Simulation summary

compound, space group, system, method, remark, result
rhombohedral Co8Ge3Si5, No. 146, "substitutional Ir impurity at the Co site (Ir(Co)) (site 3 of 4), 1 in every 16 substituted", DFT-r2SCAN, -, lattice constant a 6.340 Å; lattice constant c 15.53 Å; mean distance from the doped site to its 13 nearest neighbours 2.618 Å; change in volume per atom 1.823 %
V5P3, P63/mcm, "neutral V vacancy (15-fold site), 32-atom cell, P-rich", DFT-r2SCAN, -, formation energy 0.32 eV
BaPdSi, P213, "Ge substituting for Si, 1 in 8", SCAN, -, density of states within about 0.4 eV of the Fermi level 0.310 states/eV per atom
triclinic Cs2ThH2S4(110) surface, No. 2, 13.1 Å slab, DFT-HSE06, -, surface energy 0.30 J/m²
tetragonal Ba2MnWO6, No. 139, "substitutional Mo impurity at the W site (Mo(W)), 1 in every 4 substituted", DFT-r2SCAN, not the ground state; doubtful: it includes the strain energy of another functional's geometry, substitution energy 1.33 eV
orthorhombic Na5InO4(001) surface, No. 59, 10.9 Å slab, DFT-r2SCAN, -, ionization energy 4.54 eV
orthorhombic CsPO2H2(100) surface, No. 62, 12.7 Å slab, WC, -, calculated smallest direct gap 4.816 eV
Zr2Ge, -, "(100) film, about 8 Å thick, with Sn for the outermost Ge", DFT-r2SCAN, -, calculated band gap 0.00 eV